formula  case  functional  remark  result
superlattice of alternating rutile TiO$_2$ and GeO$_2$ layers in the (001) orientation  1 and 3 cation planes in turn, stress-free, space group Cmmm, the ideal rutile cell's axes a ≤ b  PBEsol on r2SCAN+rVV10 geometries  not checked against measurements  mean Born dynamical charge of oxygen in the a direction -2.31 e; ⟨Z*$_{bb}$⟩ of O -2.31 e; mean Z*$_{cc}$(O) -2.58 e
anatase TiO2 with 1 Ga for Ti and 1 interstitial Li in 8 formula units  lowest arrangement found, stress-free, space group P222, the ideal anatase cell's axes a ≤ b  PBEsol on r2SCAN+rVV10 geometries  not checked against measurements  mean Born dynamical charge of oxygen in the a direction -3.10 e; ⟨Z*$_{bb}$⟩ of O -3.10 e; mean Z*$_{cc}$(O) -2.72 e; mean Born dynamical charge of lithium in the a direction 0.98 e; ⟨Z*$_{bb}$⟩ of Li 0.98 e; mean Z*$_{cc}$(Li) 1.08 e
SrTiO$_3$ in its perovskite form  (111) film at -1% biaxial strain, space group C2/c, pseudocubic axes a ≤ b ≤ c  PBEsol on r2SCAN+rVV10 geometries  not checked against measurements; its symmetry isn't settled  mean Born dynamical charge of oxygen in the a direction -3.27 e; ⟨Z*$_{bb}$⟩ of O -3.27 e; mean Z*$_{cc}$(O) -3.28 e
perovskite BaSnO3  (111) film at +2% biaxial strain, space group R-3m, pseudocubic axes a ≤ b ≤ c  PBEsol on r2SCAN+rVV10 geometries  not checked against measurements; functionals give different space groups  mean Born dynamical charge of oxygen in the a direction -2.41 e; ⟨Z*$_{bb}$⟩ of O -2.41 e; mean Z*$_{cc}$(O) -2.41 e
NdAlO$_3$ in its perovskite form  stress-free, space group R-3c, pseudocubic axes a ≤ b ≤ c  PBEsol on r2SCAN+rVV10 geometries  not checked against measurements; functionals give different space groups  mean Born dynamical charge of oxygen in the a direction -2.39 e; ⟨Z*$_{bb}$⟩ of O -2.39 e; mean Z*$_{cc}$(O) -2.39 e
perovskite SrTiO$_3$ supercell of 8 formula units with 1 Sr vacancy and 1 O vacancy  lowest arrangement found, stress-free, space group Cm, pseudocubic axes a ≤ b ≤ c  PBEsol on r2SCAN+rVV10 geometries  not checked against measurements  mean Born dynamical charge of oxygen in the a direction -3.12 e; ⟨Z*$_{bb}$⟩ of O -3.12 e; mean Z*$_{cc}$(O) -3.01 e
Ruddlesden-Popper Sr$_2$TiO$_4$ with 2 Sr replaced by La and 2 Ti replaced by Sc per 4 formula units  lowest arrangement found, stress-free, space group Pc, the ideal Ruddlesden-Popper cell's axes a ≤ b  PBEsol on r2SCAN+rVV10 geometries  not checked against measurements  mean Born dynamical charge of oxygen in the a direction -2.72 e; ⟨Z*$_{bb}$⟩ of O -2.72 e; mean Z*$_{cc}$(O) -2.64 e
anatase cell of 8 TiO$_2$ units in which phosphorus replaces 1 of the titanium atoms and nitrogen replaces 1 of the oxygen atoms  lowest arrangement found, stress-free, space group P1, the ideal anatase cell's axes a ≤ b  PBEsol on r2SCAN+rVV10 geometries  not checked against measurements  mean Born dynamical charge of oxygen in the a direction -2.99 e; ⟨Z*$_{bb}$⟩ of O -2.86 e; mean Z*$_{cc}$(O) -2.60 e; mean Born dynamical charge of nitrogen in the a direction -4.17 e; ⟨Z*$_{bb}$⟩ of N -1.19 e; mean Z*$_{cc}$(N) -3.25 e
KTaO$_3$ in its perovskite form  (001) film at -3% biaxial strain, space group P4mm, pseudocubic axes a ≤ b  PBEsol on r2SCAN+rVV10 geometries  not checked against measurements; functionals give different space groups  mean Born dynamical charge of oxygen in the a direction -3.18 e; ⟨Z*$_{bb}$⟩ of O -3.18 e; mean Z*$_{cc}$(O) -2.57 e
a (110) superlattice of rutile TiO2 and HfO2  3 and 1 cation planes in turn, stress-free, space group Pm, the ideal rutile cell's axes a ≤ b  PBEsol on r2SCAN+rVV10 geometries  not checked against measurements; the rutile cell can't hold a distortion that may lower it  mean Born dynamical charge of oxygen in the a direction -2.80 e; ⟨Z*$_{bb}$⟩ of O -2.80 e; mean Z*$_{cc}$(O) -3.47 e
perovskite NaTaO3  (001) film at +3% biaxial strain, space group Cc, pseudocubic axes a ≤ b  PBEsol on r2SCAN+rVV10 geometries  not checked against measurements  mean Born dynamical charge of oxygen in the a direction -2.91 e; ⟨Z*$_{bb}$⟩ of O -2.91 e; mean Z*$_{cc}$(O) -3.06 e
perovskite SrHfO$_3$ with 1 Ga_Hf and 1 Ta_Hf substitutions in 8 formula units  lowest arrangement found, stress-free, space group P-1, pseudocubic axes a ≤ b ≤ c  PBEsol on r2SCAN+rVV10 geometries  not checked against measurements  mean Born dynamical charge of oxygen in the a direction -2.72 e; ⟨Z*$_{bb}$⟩ of O -2.73 e; mean Z*$_{cc}$(O) -2.71 e
perovskite SrTiO3 with 2 La for Sr and 2 Al for Ti in 8 formula units  one quasi-random cell, stress-free, space group Amm2, pseudocubic axes a ≤ b ≤ c  PBEsol on r2SCAN+rVV10 geometries  not checked against measurements  mean Born dynamical charge of oxygen in the a direction -2.99 e; ⟨Z*$_{bb}$⟩ of O -2.96 e; mean Z*$_{cc}$(O) -2.96 e
perovskite SrTiO$_3$ with 1 Zn_Ti and 2 Nb_Ti substitutions in 8 formula units  lowest arrangement found, stress-free, space group P1, pseudocubic axes a ≤ b ≤ c  PBEsol on r2SCAN+rVV10 geometries  not checked against measurements; functionals give different space groups  mean Born dynamical charge of oxygen in the a direction -3.02 e; ⟨Z*$_{bb}$⟩ of O -3.02 e; mean Z*$_{cc}$(O) -3.00 e
anatase cell of 8 TiO$_2$ units in which lanthanum replaces 2 of the titanium atoms and fluorine replaces 2 of the oxygen atoms  lowest arrangement found, stress-free, space group P-1, the ideal anatase cell's axes a ≤ b  PBEsol on r2SCAN+rVV10 geometries  not checked against measurements; the anatase cell is partly reconstructed  mean Born dynamical charge of oxygen in the a direction -2.51 e; ⟨Z*$_{bb}$⟩ of O -3.10 e; mean Z*$_{cc}$(O) -2.92 e; mean Born dynamical charge of fluorine in the a direction -3.56 e; ⟨Z*$_{bb}$⟩ of F -0.89 e; mean Z*$_{cc}$(F) -0.84 e
SrTiO$_3$ in its perovskite form  (111) film clamped to the lattice of SrVO3, space group P-1, pseudocubic axes a ≤ b ≤ c  PBEsol on r2SCAN+rVV10 geometries  not checked against measurements  mean Born dynamical charge of oxygen in the a direction -3.26 e; ⟨Z*$_{bb}$⟩ of O -3.27 e; mean Z*$_{cc}$(O) -3.27 e